DFT results

* a Ga vacancy near the interface of amorphous SiO2 on amorphous InGaZnO4 (model 2), 2.4 Å into the amorphous InGaZnO4 from interface 1: r2SCAN meta-GGA (remark: one site in one model; shallow levels aren't counted; the defect moves or rebonds away from this site; includes a wider rearrangement of the stack) equilibrium charge state for E_F = E_VBM of a-InGaZnO4 1 e, equilibrium defect charge in the n-type limit, E_F = E_C of amorphous InGaZnO4 -3 e
* gas-phase dissociation GeMe3(tBu) → GeMe2(tBu) + CH3: PBE0-D3(BJ)//ωB97X-D3(BJ) (remark: not checked against measurements) bond dissociation energy at 0 K 3.33 eV
* Si, substitutional Ga impurity complexed with an interstitial Fe atom (Ga_Si–Fe_i), charge +1, spin 2, about Cs symmetry: DD-PBE0 on HSE06 geometries sum of Fe atomic spin populations 2.79 electrons, sum of Ga atomic spin populations 0.09 electrons, sum of Si atomic spin populations 1.12 electrons
* an O vacancy in a stack of amorphous HfO2 between TiN(001) electrodes, 2.0 Å from the electrode's outer plane at interface 1, at a site bonded to 2 Hf + 1 Ti, 8.6×10¹³ per cm²: LAK (remark: one site in one model; only its sign was checked against measurements) electron barrier shift (positive for an increase in effective work function) -0.02 eV
* gas-phase fragmentation of the rearranged FeO2⁺ cation to FeO⁺ and atomic oxygen: ωB97M-V//ωB97X-D3(BJ) (remark: not checked against measurements; unsure, as CCSD(T) disagrees; spin-contaminated; lacks the spin-orbit correction) 0 K dissociation energy 3.13 eV
* monoclinic (P21/c) Hf0.5Zr0.5O2 with Mg on 3.12% of the cation sites and compensating vacancies on 1.56% of the O sites, clamped to the polar phase's (111) plane at +2% biaxial strain, in its own lowest orientation, one quasi-random Zr16Hf15MgO63 cell: DFT-LDA (remark: not checked against measurements) computed bandgap (counting any defect levels) 3.67 eV
* gaseous Si(SiH3)F2, name: difluoro(silyl)silicon: B2GP-PLYP-D3(BJ)//ωB97X-D3(BJ) adiabatic ionisation energy 7.42 eV
* CHF2OCH2 + H⁺ + 2e⁻ channel in the electron ionization of gas-phase CHF2OCH3, parent molecule: difluoromethyl methyl ether: B2GP-PLYP-D3(BJ)//ωB97X-D3(BJ) (remark: this method's mean absolute error is over its lab check's limit) thermochemical onset at 0 K 17.74 eV
* I⁻ + SiCl⁺ ion-pair channel of gas-phase SiClI under electron impact: r2SCAN-D4//ωB97X-D3(BJ) (remark: not checked against measurements) thermochemical onset at 0 K 7.44 eV
* alpha-Al2O3, Mg-for-Al substitution complexed with an interstitial H atom (Mg_Al–H_i), charge +1, spin 1/2, about C1 symmetry, nucleus: O with 4 Al at 1.87 to 2.03 Å, 2.46 Å from the atom with the most spin: HSE06 hybrid DFT (remark: this charge is never the stable one) integrated p spin density inside the atomic PAW sphere 0.113 electrons
* Mo (110), bare, dicarbonyl(methylcyclopentadienyl)(nitrosyl)molybdenum adsorbed on a full inhibitor layer of acetic acid (bound by AcOH → C2H3O* + O* + ½ H2; 3.9 per nm²), less one molecule per cell,, 1.54 nm² cell, gas at 10 Pa: transition-state theory on r2SCAN+rVV10 (remark: not checked against measurements; with estimated vibrations) log10 of the equilibrium site occupancy (fraction of sites) by the intact molecule at 250 °C, neglecting reactions 0.0
* CoSi in P213, free-standing 0.66 nm thick (100) film, 12 atomic layers, both faces Co/Si-terminated and cut 1.32 Å above the next Co/Si layer, 300 K, current along the more conductive in-plane <100> axis: r2SCAN meta-GGA (remark: not checked against measurements; magnetic here, unlike the bulk, perhaps spuriously; functionals differ widely on its moments) ballistic electrical conductance per unit transverse length 2.73 G₀/nm, conductance per unit cross-section in the ballistic limit 0.322 ×10¹⁵ S/m², bulk-normalized ballistic conductance per area 4.90, fraction of bulk conductivity at the same constant scattering time 7.69, majority-spin fraction of the ballistic conductance 53 %